{"compound": "ordered Ga0.75Al0.25P0.25As0.75", "space_group": "Pc, No. 7", "method": "HSE06 hybrid DFT", "calculated widest DOS gap near the Fermi level E_F [eV]": 0.394, "calculated ε(lowest unoccupied) − ε(highest occupied) [eV]": 0.394}
{"compound": "ordered ZnS0.5Se0.25Te0.25", "space_group": "P3m1, No. 156", "system": "neutral Se_S defect (site 2 of 4), cell size N_atoms = 48", "method": "DD-PBE0", "calculated widest DOS gap near the Fermi level E_F [eV]": 1.365, "calculated ε(lowest unoccupied) − ε(highest occupied) [eV]": 1.365}
{"compound": "ordered Ga0.25Al0.75As0.5Sb0.5", "space_group": "P-4m2, No. 115", "system": "neutral Sb_Ga defect, cell size N_atoms = 32", "method": "HSE06 hybrid DFT", "calculated widest DOS gap near the Fermi level E_F [eV]": 0.423}
{"compound": "Ni2 O4 Si1", "space_group": "Fd-3m, No. 227", "system": "Pt_Ni defect, on 1 of 8 sublattice sites", "method": "HSE06 hybrid DFT", "calculated widest DOS gap near the Fermi level E_F [eV]": 2.333, "calculated ε(lowest unoccupied) − ε(highest occupied) [eV]": 2.333, "net magnetic moment of the simulation cell (spin only) [μB]": 14, "maximum spin magnetic moment on a single atom [μB]": 1.755}
{"compound": "F6 Fr1 Rh1", "space_group": "R-3, No. 148", "system": "O_F defect, on 1 of 18 sublattice sites", "method": "HISS", "remark": "doubtful", "calculated widest DOS gap near the Fermi level E_F [eV]": 2.662}
{"compound": "Cu1 F3", "system": "sheet", "method": "HSE06 hybrid DFT", "calculated widest DOS gap near the Fermi level E_F [eV]": 3.782, "maximum spin magnetic moment on a single atom [μB]": 1.284}
{"compound": "As4 In7 P3", "space_group": "R3, No. 146", "system": "O_P defect, on 1 of 6 sublattice sites", "method": "r2SCAN meta-GGA", "calculated widest DOS gap near the Fermi level E_F [eV]": 0.248, "calculated ε(lowest unoccupied) − ε(highest occupied) [eV]": 0.000}
{"compound": "HP3-SiS2", "system": "Sn_Si defect, on 1 of 16 sublattice sites", "method": "r2SCAN meta-GGA", "calculated widest DOS gap near the Fermi level E_F [eV]": 3.147, "calculated ε(lowest unoccupied) − ε(highest occupied) [eV]": 3.147}